{"compound": "gaseous IrCl(CO)2", "system": "name: dicarbonylchloroiridium", "method": "ωB97M-V//ωB97X-D3(BJ)", "root-mean-square radius of the extra electron's orbital in the relaxed anion [Å]": 1.9}
{"compound": "gaseous InMe2(StBu)", "system": "name: (tert-butanethiolato)dimethylindium", "method": "ωB97M-V//ωB97X-D3(BJ)", "root-mean-square radius of the extra electron's orbital in the relaxed anion [Å]": 2.3}
{"compound": "gaseous Si(O)Me2", "system": "name: dimethyloxosilicon", "method": "ωB97M-V//ωB97X-D3(BJ)", "root-mean-square radius of the extra electron's orbital in the relaxed anion [Å]": 2.1}
{"compound": "gaseous RhCl(CO)3", "system": "name: tricarbonylchlororhodium", "method": "ωB97M-V//ωB97X-D3(BJ)", "root-mean-square radius of the extra electron's orbital in the relaxed anion [Å]": 2.1}
{"compound": "gaseous GaHMeCl", "system": "name: chlorohydrido(methyl)gallium", "method": "ωB97M-V//ωB97X-D3(BJ)", "root-mean-square radius of the extra electron's orbital in the relaxed anion [Å]": 2.1}
{"compound": "gaseous InMe2(CH2tBu)", "system": "name: dimethyl(neopentyl)indium", "method": "ωB97M-V//ωB97X-D3(BJ)", "root-mean-square radius of the extra electron's orbital in the relaxed anion [Å]": 2.3}
{"compound": "gaseous AlMe2(OtBu)", "system": "name: (tert-butoxo)dimethylaluminium", "method": "ωB97M-V//ωB97X-D3(BJ)", "remark": "the ion is at best metastable", "root-mean-square radius of the extra electron's orbital in the relaxed anion [Å]": 2.6}
{"compound": "gaseous ZnMe(SiCl3)", "system": "name: methyl(trichlorosilyl)zinc", "method": "ωB97M-V//ωB97X-D3(BJ)", "root-mean-square radius of the extra electron's orbital in the relaxed anion [Å]": 2.4}
{"compound": "gaseous IrH(CO)2", "system": "name: dicarbonylhydridoiridium", "method": "ωB97M-V//ωB97X-D3(BJ)", "root-mean-square radius of the extra electron's orbital in the relaxed anion [Å]": 1.9}
{"compound": "gaseous HfCl4(PH3)", "system": "name: tetrachloro(phosphine)hafnium", "method": "ωB97M-V//ωB97X-D3(BJ)", "root-mean-square radius of the extra electron's orbital in the relaxed anion [Å]": 2.0}
{"compound": "gaseous Ru(CO)3(PH3)", "system": "name: tricarbonyl(phosphine)ruthenium", "method": "ωB97M-V//ωB97X-D3(BJ)", "root-mean-square radius of the extra electron's orbital in the relaxed anion [Å]": 1.9}
{"compound": "gaseous GaMe(OMe)2", "system": "name: dimethoxo(methyl)gallium", "method": "ωB97M-V//ωB97X-D3(BJ)", "root-mean-square radius of the extra electron's orbital in the relaxed anion [Å]": 2.1}